DFT results

## β-Ta<sub>2</sub>N, +1.2% uniaxial strain parallel to [1-100]
HSE06 hybrid DFT results
volume: 13.3 A^3/atom

## Mg<sub>2</sub>Hf<sub>2</sub>Pt<sub>4</sub>SbAs<sub>3</sub> in C2, (001) in-plane biaxial strain of -1.6%
GGA-PBEsol results
volume: 19.1 A^3/atom

## Ti<sub>2</sub>Nb<sub>4</sub>Ni<sub>9</sub> in C2/m
GGA-PBEsol results
remark: without LO-TO splitting
top zone-centre optical mode: 279 cm^-1

## Bi<sub>2</sub>SbS in R-3m
SCAN results
remark: doubtful
electronic DOS in a window of about ±0.2 eV centered on the Fermi energy: 0.580 states/eV per atom
mean Fermi speed: 9.188 10⁵ m/s

## Mn<sub>6</sub>C in P-31m
HSE06 hybrid DFT results
B<sub>0</sub>: 340 GPa

## LiNi2As2 in I4/mmm
PET-OMat-S (machine-learned potential) results
B<sub>0</sub>: 79 GPa

## Mn<sub>4</sub>Co<sub>2</sub>GaSi in P-4m2
r2SCAN meta-GGA results
remark: doubtful: it includes the strain energy of another functional's geometry
formation energy per atom: -0.03 eV/atom

## HgSbAs in P3m1
MS0 results
electronic DOS in a window of about ±0.2 eV centered on the Fermi energy: 0.318 states/eV per atom
mean Fermi speed: 9.147 10⁵ m/s